Simulation summary

PBEsol gives YScO3 (#194) (under an applied pressure of 9 GPa) (remark: doubtful) an electron effective mass of 0.68 electron masses.

PBEsol predicts that layered hexagonal AlN (P63/mmc) has a shear modulus (Hill average) of 124.6 GPa, a Young's modulus (Hill average) of 313.1 GPa, an energy relative to the wurtzite structure of 87.22 meV/atom, a Poisson's ratio (Hill average) of 0.256 and a longitudinal speed of sound in a polycrystal of 10.44 km/s. When AlN (P63mc) is measured, the shear modulus is 131 GPa, the Young's modulus is 340 GPa and the Poisson's ratio is 0.25 (ceramic, hot-pressed). When AlN (wurtzite, P63mc) is measured, the longitudinal speed of sound is 11354 m/s.

rev-vdW-DF2 gives MoWSe2Te2 (#8) (uniaxial [010] strain of -1.2%) (remark: doubtful) a hole mass (harmonic mean over directions) of 1.682 m_e.

LDA predicts that ZnCs2S2 (#72) ((001) plane strained biaxially by +4.5%) has a volume of 31.6 Å³ per atom.

PBE+D3+U predicts that ZnCdS2 (#156) (uniaxial [0001] strain of +2%) has a hole mass (harmonic mean over directions) of 0.517 m_e.

SevenNet-l3i5 (machine-learned potential) gives Mg4SSeTe2 (#123) a lowest optical phonon at the zone centre (negative if imaginary) of -101.7 cm⁻¹.

PBEsol gives Sn2SiGeO8 (#47) ((001) plane strained biaxially by -1%) a hole mass (harmonic mean over directions) of 1.709 m_e, an energy relative to the unstrained cell of 4.235 meV/atom and a mean in-plane stress, positive in tension of -6.317 GPa.

PBE+D3(BJ) gives Mo2W2SeTe7 (#6) ((001) plane strained biaxially by +2%) a volume of 24.4 Å³ per atom.

PBE gives CuAuCo (#156) (under an applied pressure of 2.5 GPa) a density of states within about 0.2 eV of the Fermi level of 0.912 states/eV per atom and a largest spin moment on one atom of 1.847 μB.

r2SCAN+rVV10 predicts that MoW2TaS8 (#25) (cell parameters taken from TaW2MoSe8) has a density of states within about 0.4 eV of the Fermi level of 0.235 states/eV per atom.

PBEsol predicts that SnGeSiN4 (#6) has a volume of 12.7 Å³ per atom.

PBE gives Fe6LiGe3Si (#160) (uniaxial [0001] strain of -2.4%) a magnetic moment of 0.83 μB per atom.

PBEsol predicts that NbNaO3 (#160) has a lowest optical phonon at the zone centre (negative if imaginary) of 86.92 cm⁻¹.

LDA predicts that Ga2Ir (P4/mmm) (remark: doubtful) has a mean Fermi velocity of 7.033 10⁵ m/s.

EAM (force field) gives AlCuPt (#74) (remark: doubtful: it relaxed to a cell whose proportions differ from the given one's by over 8%) a shear modulus (Hill average) of 38.24 GPa, a Young's modulus (Hill average) of 104.2 GPa, a Poisson's ratio (Hill average) of 0.362, a longitudinal speed of sound in a polycrystal of 4.015 km/s, a transverse speed of sound in a polycrystal of 1.867 km/s and an elastic Debye temperature of 257.2 K.

r2SCAN+rVV10 gives RuIrO4 (P-421m) (+3% biaxial strain in the (110) plane) a density of states within about 0.4 eV of the Fermi level of 0.484 states/eV per atom.

LDA gives SnCa3I8 (#156) (remark: doubtful) a hole mass (harmonic mean over directions) of 1.973 m_e.

HSE06@PBE predicts that Hf2ZrO6 (Immm) has a theoretical band gap of 5.44 eV.

HSE03 predicts that a sheet of MnCl2 (remark: not the ground state) has a magnetic moment of 1.67 μB per atom.

optB88-vdW gives AlCuAgPt (#47) (uniaxial [010] strain of -1.6%) a density of states within about 0.2 eV of the Fermi level of 0.374 states/eV per atom, a mean Fermi velocity of 7.243 10⁵ m/s, an energy relative to the unstrained cell of 0.789 meV/atom and a uniaxial stress, positive in tension of -0.927 GPa.

r2SCAN predicts that InAlP2 (R3m) (-2% biaxial strain in the (0001) plane) has an electron effective mass of 0.36 electron masses.

PBE gives Zn5MgO6 (#146) ((0001) plane strained biaxially by -2%) an electron effective mass of 0.19 electron masses.

HSE06@PBE gives ZnCdMg2O4 (#156) ((11-20) in-plane biaxial strain of +3.6%, no out-of-plane cell relaxation) a theoretical smallest direct gap of 2.013 eV.

PBE+D3(BJ) predicts that Mo2Sn2S7Se (#156) has a lattice constant a of 3.368 Å, a lattice constant c of 24.13 Å, a density of 5.133 g/cm³, a mean distance to the nearest neighbour of 2.515 Å, a shortest distance from Mo to its first shell of neighbours of 2.454 Å and a longest distance from Mo to its first shell of neighbours of 2.456 Å.

PBE gives GaAlNSb (R3m) (remark: doubtful) a mean Fermi velocity of 8.907 10⁵ m/s.

PBE+D3(BJ) gives Sn4S5Se3 (#156) an electron effective mass of 0.32 electron masses.

PBE gives TaScBa2O6 (#123) (P4/mmm-ordered, unlike-pair fraction 67%) (remark: doubtful: it includes the strain energy of another functional's geometry) a formation energy of -3.20 eV per atom.

PBE predicts that GaIn3O6 (#146) has a formation energy of -1.60 eV per atom.

revPBE gives Sn2CuAg5 (#25) a density of states within about 0.2 eV of the Fermi level of 0.289 states/eV per atom.

PBE predicts that IrSrBaO4 (#107) (uniaxial [100] strain of -1.5%) has a density of states within about 0.2 eV of the Fermi level of 0.517 states/eV per atom, an energy relative to the unstrained cell of -0.152 meV/atom and a uniaxial stress, positive in tension of -0.400 GPa.

rSCAN predicts that MoCSi (#107) ((001) plane strained biaxially by +2%) has a density of states within about 0.2 eV of the Fermi level of 0.677 states/eV per atom and a mean Fermi velocity of 4.311 10⁵ m/s.

PBE predicts that TiNb3Ru8Al4 (R-3m) has a volume of 14.7 Å³ per atom.